Simulation summary

SrPbTi2O6 [P4/mmm] by PBEsol -> V/N 11.9 Å³ per atom